Calculated properties

* Ag3CdSc8 in C2/m: DFT (LDA) calculated band gap 0.0 eV
* CaAs2 in Pnma, (010) surface, 5.7 Å film: mTASK calculated band gap 0.0 eV
* ScBiGa4Al2N8 in Pm: HSE12 calculated band gap 1.4 eV
* FeV2S4 in C2/m: LDA (VWN) calculated band gap 0.0 eV
* tantalum diarsenide in C2/m: HISS calculated band gap 0.0 eV
* Ir2Rh in P4/mmm, (101) surface, 10.5 Å film: hybrid DFT (HSE06) calculated band gap 0.0 eV
* Zr3SiO (100) surface in Cmcm, 7.0 Å thick layer: DFT (r2SCAN) calculated band gap 0.0 eV
* Au5Hf (010) surface in Cmmm, 12.0 Å thick layer: HISS calculated band gap 0.0 eV
* HfRu2Si2 in I4/mmm: hybrid DFT (HSE06) calculated band gap 0.0 eV
* FrAsH in C2/m: HSEsol calculated band gap 0.9 eV
* WO3 in R-3c: hybrid DFT (HSE06) calculated band gap 2.1 eV [experiment: WO3 (γ, monoclinic I): band gap = 2.6 eV (298 K)]
* BiScSb2S6 in Cm: HSE06+D3(BJ) calculated band gap 1.3 eV